[r2SCAN on HSE06 geometries] baddeleyite (zirconia), Ni atom occupying a Zr lattice site (NiZr), charge 0, spin 1, about C1 symmetry, nucleus: Zr with 7 O at 2.05 to 2.28 Å, 3.87 Å from the atom with the most spin (remark: hardly checked against measurements for such a metal; a lower, rearranged state exists; the isotropic part lacks core polarization; in a test radical the isotropic part was over 25% off the all-electron value): ⁹¹Zr anisotropic hyperfine coupling constant b (A∥ = a + 2b) = 0.19 MHz
[r2SCAN on HSE06 geometries] HfZrO4 [Pc], La on Hf's site next to Y on Hf's site, polar orthorhombic phase, Hf and Zr in alternate (001) planes, charge -1, spin 1/2, about C1 symmetry, nucleus: Zr with 7 O at 2.03 to 2.28 Å, 2.07 Å from the atom with the most spin (remark: this charge is never the stable one; the isotropic part lacks core polarization; in a test radical the isotropic part was over 25% off the all-electron value): ⁹¹Zr anisotropic hyperfine coupling constant b (A∥ = a + 2b) = 0.61 MHz
[DD-PBE0 on HSE06 geometries] zircon (ZrSiO4), vacancy–H complex (Vac_O–H_i), charge -2, spin 1/2, about C1 symmetry, nucleus: Zr with 1 H at 2.02 Å and 7 O at 2.11 to 2.33 Å, 3.15 Å from the atom with the most spin (remark: hardly checked against measurements for such a metal; the orbital term is left out, and may be large; the isotropic part lacks core polarization): ⁹¹Zr anisotropic hyperfine coupling constant b (A∥ = a + 2b) = -9.39 MHz
[DFT-HSE06] monoclinic hafnium oxide [P2_1/c], Sc–Zr complex (ScHf–ZrHf), charge +1, spin 1, about C1 symmetry, nucleus: Zr with 7 O at 2.04 to 2.28 Å, part of the defect, 4.53 Å from the atom with the most spin (remark: the isotropic part lacks core polarization): ⁹¹Zr anisotropic hyperfine coupling constant b (A∥ = a + 2b) = -0.08 MHz